Computed values

- orthorhombic KNbS3 in Amm2, -2.4% uniaxial strain along [001]: DFT (r2SCAN) (remark: doubtful: it relaxed to a cell whose proportions differ from the given one's by over 8%) E_strain 0.889 meV atom⁻¹, axial stress under uniaxial loading (tensile positive) -0.337 GPa
- antiperovskite Ba3SnO, -1.5% uniaxial strain along [001]: WC E_strain 1.576 meV atom⁻¹, axial stress under uniaxial loading (tensile positive) -1.062 GPa
- hexagonal RuCo5Cu2 in P-6m2, +1.12% shear strain between [11-20] and [0001]: MACE-MPA-0 (machine-learned potential) E_strain 0.304 meV atom⁻¹, shearing stress 0.741 GPa
- hexagonal YNi2Ga in P63/mmc, -1.5% biaxial strain in the (0001) plane: PET-OMat-S (machine-learned potential) E_strain 5.483 meV atom⁻¹, mean in-plane stress σ∥ (positive = tensile) -3.743 GPa
- NiPt3Si8 in Pm-3m, +1.2% biaxial strain in the (110) plane: DFT (PBEsol) (remark: doubtful) E_strain 0.642 meV atom⁻¹
- tetragonal Fe4CoGa5 in P4/mmm, +2% biaxial strain in the (001) plane: SevenNet-l3i5 (machine-learned potential) E_strain 2.552 meV atom⁻¹, mean in-plane stress σ∥ (positive = tensile) 1.603 GPa
- tetragonal Ca5Bi2O2 in P4/mmm, +3.6% biaxial strain in the (001) plane, other dimensions held: BLYP E_strain 22.14 meV atom⁻¹, mean in-plane stress σ∥ (positive = tensile) 3.725 GPa
- tetragonal YTi2N3 in I4/mmm, +1% biaxial strain in the (001) plane: DFT (r2SCAN) E_strain 3.109 meV atom⁻¹, mean in-plane stress σ∥ (positive = tensile) 4.653 GPa